According to r2SCAN+U, CaNi(SeO₃)₂ [P2₁/c] (remark: the magnetic order is undecided) has a highest magnetic moment on any atom of 1.73 Bohr magnetons, a saturation magnetisation μ_0M_s of 0.19 T and an energy of the lowest non-ferromagnetic order relative to the ferromagnetic state of 0.5 meV per magnetic atom.
According to r2SCAN+U+rVV10, NaMoCl₆ [P1̄] has a highest magnetic moment on any atom of 0.79 Bohr magnetons, a saturation magnetisation μ_0M_s of 0.06 T and an energy of the lowest non-ferromagnetic order relative to the ferromagnetic state of 1 meV per magnetic atom.
According to DFT-PBEsol, hexagonal lithium manganese borate has a highest magnetic moment on any atom of 3.91 Bohr magnetons, a saturation magnetisation μ_0M_s of 0.00 T and an energy of the lowest non-ferromagnetic order relative to the ferromagnetic state of -52 meV per magnetic atom.
At the DFT-r2SCAN level, Na₂Sr₂MnTe₄ [P4₂/mmc] shows a highest magnetic moment on any atom of 4.24 Bohr magnetons, a saturation magnetisation μ_0M_s of 0.00 T and an energy of the lowest non-ferromagnetic order relative to the ferromagnetic state of -164 meV per magnetic atom.
According to r2SCAN+U, Lu₂CoHfO₆ [P2₁/c] has a highest magnetic moment on any atom of 2.60 Bohr magnetons, a saturation magnetisation μ_0M_s of 0.00 T and an energy of the lowest non-ferromagnetic order relative to the ferromagnetic state of -2 meV per magnetic atom.
According to r2SCAN+U, Sr3Cr4O7 [Cmmm] has a highest magnetic moment on any atom of 2.85 Bohr magnetons, a saturation magnetisation μ_0M_s of 0.00 T and an energy of the lowest non-ferromagnetic order relative to the ferromagnetic state of -255 meV per magnetic atom.
According to DFT-r2SCAN, TiRh₂Al₂ [P4/mmm] has a highest magnetic moment on any atom of 0.55 Bohr magnetons, a saturation magnetisation μ_0M_s of 0.00 T, a magnitude of the spin polarization at the Fermi level of 0.0 % and an energy of the lowest non-ferromagnetic order relative to the ferromagnetic state of -7.3 meV per magnetic atom.
At the DFT-r2SCAN level, U₂PtSi₃ [Pmm2] shows a highest magnetic moment on any atom of 2.38 Bohr magnetons, a saturation magnetisation μ_0M_s of 0.00 T, a magnitude of the spin polarization at the Fermi level of 0.0 % and an energy of the lowest non-ferromagnetic order relative to the ferromagnetic state of -8 meV per magnetic atom.
According to DFT-r2SCAN, K₄PtO₄ [C2/m] has a highest magnetic moment on any atom of 0.66 Bohr magnetons, a saturation magnetisation μ_0M_s of 0.00 T and an energy of the lowest non-ferromagnetic order relative to the ferromagnetic state of -2 meV per magnetic atom.
At the PBE+U level, CoFeAlO₄ [Imma] shows a highest magnetic moment on any atom of 3.93 Bohr magnetons, a saturation magnetisation μ_0M_s of 0.00 T and an energy of the lowest non-ferromagnetic order relative to the ferromagnetic state of -7 meV per magnetic atom. In the lab, CoFeAlO4 (spinel, Fd-3m) shows a saturation moment per atom of 0.133 μB (0 K).
According to DFT-r2SCAN, rhombohedral perovskite LaNiO₃ has a highest magnetic moment on any atom of 1.33 Bohr magnetons, a saturation magnetisation μ_0M_s of 0.00 T and an energy of the lowest non-ferromagnetic order relative to the ferromagnetic state of -5 meV per magnetic atom.
At the DFT-HSE06 level, high-pressure cubic palladium(II) fluoride shows a highest magnetic moment on any atom of 1.46 Bohr magnetons, a saturation magnetisation μ_0M_s of 0.00 T and an energy of the lowest non-ferromagnetic order relative to the ferromagnetic state of -49 meV per magnetic atom.
According to r2SCAN+rVV10, CdMn2OSe2 [I-4m2] has a highest magnetic moment on any atom of 3.88 Bohr magnetons, a saturation magnetisation μ_0M_s of 0.00 T and an energy of the lowest non-ferromagnetic order relative to the ferromagnetic state of -199 meV per magnetic atom.
According to r2SCAN+U, Mn₃TiO₆ [R3] has a highest magnetic moment on any atom of 4.12 Bohr magnetons, a saturation magnetisation μ_0M_s of 0.33 T and an energy of the lowest non-ferromagnetic order relative to the ferromagnetic state of -23 meV per magnetic atom.
At the DFT-r2SCAN level, Pt5CrO12 [P2/m] shows a highest magnetic moment on any atom of 2.17 Bohr magnetons, a saturation magnetisation μ_0M_s of 0.08 T, a magnitude of the spin polarization at the Fermi level of 77 % and an energy of the lowest non-ferromagnetic order relative to the ferromagnetic state of 5 meV per magnetic atom.
According to DFT-r2SCAN, NiThTe3 [Cmcm] has a highest magnetic moment on any atom of 1.05 Bohr magnetons, a saturation magnetisation μ_0M_s of 0.00 T and an energy of the lowest non-ferromagnetic order relative to the ferromagnetic state of -103 meV per magnetic atom.